Simulation summary

| Compound | Symmetry | Case | Theory | Remark | Result | observed |
|---|---|---|---|---|---|---|
| chalcopyrite ZnSiP2 | I-42d | - | evGW@r2SCAN | - | calculated maximum gap around the Fermi energy 2.140 eV; calculated energy gap between occupied and unoccupied states 2.140 eV | band gap 2.07 eV (chalcopyrite, pseudodirect) |
| Mg3V2O8 | R-3m | S substituting for O (3-fold site), 1 in 32 | PBEsol | - | calculated maximum gap around the Fermi energy 2.200 eV; calculated energy gap between occupied and unoccupied states 2.200 eV | undoped Mg3V2O8 (Cmce): optical gap 3.85 eV (fundamental absorption boundary, optical absorption) |
| BaPbSn2O6 | Pmm2 | neutral O vacancy (site 4 of 4), 40-atom cell | HSE06 | doubtful | calculated maximum gap around the Fermi energy 1.412 eV | - |
| rock-salt KBr | - | neutral V_Br defect, 54-atom cell | DD-RSH-CAM | - | calculated maximum gap around the Fermi energy 5.035 eV; calculated energy gap between occupied and unoccupied states 2.299 eV; M_tot per cell 1 μ_B; largest atomic spin magnetic moment 0.007 μ_B | undoped KBr (NaCl structure, Fm-3m): band gap 7.5 eV (approximate value) |
| Sc2In2GaN5 | R-3m | - | HSE06 | - | calculated maximum gap around the Fermi energy 2.869 eV; calculated energy gap between occupied and unoccupied states 2.869 eV | - |
| monoclinic AuSbTe | C2/c | - | HSE06 | - | calculated maximum gap around the Fermi energy 0.791 eV; calculated energy gap between occupied and unoccupied states 0.791 eV | - |
| 4H-SiC | - | Ag_Si defect (site 1 of 2), 2.78% Ag | PBEsol+D3(BJ) | doubtful: the moment doesn't fit the electron count, so bands are partly filled on this k-mesh | calculated maximum gap around the Fermi energy 1.238 eV; calculated energy gap between occupied and unoccupied states 0.000 eV | undoped SiC (4H, P63mc): band gap 3.26 eV (below 5 K) |
| rhombohedral ZnK2Cs2Sb2 | R-3m | neutral V_Zn defect, 28-atom cell | HSE06 | - | calculated maximum gap around the Fermi energy 1.091 eV; calculated energy gap between occupied and unoccupied states 1.091 eV | - |
| Sr2FeAsO6 | I4/m | Co substituting for Fe, 1 in 4 | HSE06 | not the ground state; doubtful: the run may have ended in a false, metastable or unconverged electronic or spin state | calculated maximum gap around the Fermi energy 1.998 eV; calculated energy gap between occupied and unoccupied states 1.998 eV; M_tot per cell 15 μ_B | - |
| SiO2 | P1 | V substituting for Si (site 2 of 4), 1 in 16 | MS-B86bl | - | calculated maximum gap around the Fermi energy 2.799 eV; calculated energy gap between occupied and unoccupied states 0.907 eV | undoped SiO2 (quartz, P3121): band gap 9.0 eV (approximate) |
| SrTaNO2 | I4cm | neutral N vacancy, 40-atom cell | HSE06 | doubtful: the moment doesn't fit the electron count, so bands are partly filled on this k-mesh | calculated maximum gap around the Fermi energy 1.518 eV; calculated energy gap between occupied and unoccupied states 0.000 eV; M_tot per cell 2 μ_B; largest atomic spin magnetic moment 0.163 μ_B | undoped SrTaNO2 (I4/mcm): optical gap 2.1 eV (powder, diffuse reflectance onset) |
| TaO2F | Ima2 | W substituting for Ta, 1 in 8 | DD-r2SCANH | doubtful: a missing or small moment may come from starting with too little spin, or none | calculated maximum gap around the Fermi energy 3.637 eV; calculated energy gap between occupied and unoccupied states 0.000 eV; M_tot per cell 0.000 μ_B; largest atomic spin magnetic moment 0.000 μ_B | undoped TaO2F (Pm-3m): optical gap 4.1 eV (powder, diffuse reflectance) |
| PdGeSe4 | - | neutral V_Se defect (next to 2 Ge and 1 Pd) in a sheet, 36-atom cell | r2SCAN | - | calculated maximum gap around the Fermi energy 0.324 eV; calculated energy gap between occupied and unoccupied states 0.240 eV | - |
| TiZrHfS6 | - | 2D form | HSEsol | - | calculated maximum gap around the Fermi energy 1.468 eV; calculated energy gap between occupied and unoccupied states 1.468 eV | - |
| monoclinic Zn5MgS5Se | Cm | neutral V_S defect (site 4 of 5), 36-atom cell | r2SCAN+rVV10 | - | calculated maximum gap around the Fermi energy 2.392 eV; calculated energy gap between occupied and unoccupied states 2.392 eV | - |
| antifluorite Mg2C | - | Cl_C defect, 1 in 16 | HSE06 | - | calculated maximum gap around the Fermi energy 1.006 eV; calculated energy gap between occupied and unoccupied states 0.000 eV | - |
| FrAuSe | Cmcm | neutral Au interstitial, 24-atom cell | HSE06 | - | calculated maximum gap around the Fermi energy 1.435 eV; calculated energy gap between occupied and unoccupied states 0.000 eV | - |
| cryolite-type FeNa3F6 | - | neutral H_i defect, 40-atom cell | PBEsol | - | calculated maximum gap around the Fermi energy 1.553 eV; calculated energy gap between occupied and unoccupied states 0.000 eV | - |
| wurtzite GaN | P63mc | - | HISS | - | calculated maximum gap around the Fermi energy 4.050 eV; calculated energy gap between occupied and unoccupied states 4.050 eV | band gap 3.5 eV (2H, 2 K, gap at Gamma) |
| Li3PS4 | Pmn21 | N substituting for S (site 2 of 3), 1 in 16 | evGW@r2SCAN | doubtful | calculated maximum gap around the Fermi energy 2.877 eV | - |
| InAl3AsSb3 | Amm2 | neutral Al-on-In antisite, 32-atom cell | r2SCAN | - | calculated maximum gap around the Fermi energy 0.733 eV; calculated energy gap between occupied and unoccupied states 0.733 eV | - |
| orthorhombic LaInO3 | Pnma | Re substituting for In, 25% Re | DD-RSH-CAM | doubtful | calculated maximum gap around the Fermi energy 2.253 eV | - |
| orthorhombic ordered PbS0.125Se0.875 | Pmmm | neutral V_Pb defect (site 4 of 4), 32-atom cell | HSE06 | doubtful: differences from other cells or methods may come from unequal k-meshes, smearings or other settings | calculated maximum gap around the Fermi energy 0.681 eV; M_tot per cell 2 μ_B; largest atomic spin magnetic moment 0.084 μ_B | - |
| double perovskite BiNaCs2F6 | - | neutral V_Cs defect, 30-atom cell | PBEsol | - | calculated maximum gap around the Fermi energy 4.812 eV; calculated energy gap between occupied and unoccupied states 0.000 eV | - |
| HfSn3O8 | Immm | neutral H interstitial, 24-atom cell | LDA | - | calculated maximum gap around the Fermi energy 1.765 eV; calculated energy gap between occupied and unoccupied states 0.000 eV | - |
| monoclinic GaIn7Te4Se4 | Pm | S_Te defect (site 1 of 4), 1 in 8 | HSE06+D3(BJ) | - | calculated maximum gap around the Fermi energy 0.904 eV; calculated energy gap between occupied and unoccupied states 0.904 eV | - |
| rhombohedral YGd3O6 | R-3 | Lu_Y defect (site 2 of 2), 1 in 4 | DD-r2SCANH | - | calculated maximum gap around the Fermi energy 6.299 eV; calculated energy gap between occupied and unoccupied states 6.299 eV; M_tot per cell 84 μ_B; largest atomic spin magnetic moment 6.944 μ_B | - |
| monoclinic Al6N3P2As | Pm | neutral N_P defect (site 1 of 2), 24-atom cell | LC-ωPBE | - | calculated maximum gap around the Fermi energy 5.190 eV; calculated energy gap between occupied and unoccupied states 5.190 eV | - |
| monoclinic GaLiAs2O7 | C2 | - | DD-r2SCANH | - | calculated maximum gap around the Fermi energy 6.806 eV; calculated energy gap between occupied and unoccupied states 6.806 eV | - |
| trigonal CoOsBaO6 | P312 | neutral H_i defect, 27-atom cell | HISS | - | calculated maximum gap around the Fermi energy 1.892 eV; calculated energy gap between occupied and unoccupied states 1.892 eV; M_tot per cell 4 μ_B; largest atomic spin magnetic moment 1.043 μ_B | - |
| BaLa2O4 | Fd-3m | Hf substituting for La, 1 in 8 | PBEsol | - | calculated maximum gap around the Fermi energy 3.238 eV; calculated energy gap between occupied and unoccupied states 0.000 eV | - |
| orthorhombic ordered Hf0.5Ti0.5O2 | Pnc2 | neutral Ti_Hf defect, 24-atom cell | TM | - | calculated maximum gap around the Fermi energy 2.979 eV; calculated energy gap between occupied and unoccupied states 2.979 eV | Hf0.5Ti0.5O2 (orthorhombic, Pbcn): optical gap 3.42 eV (nanostructure, nanocrystalline sputtered film, allowed indirect transition, optical transmission) |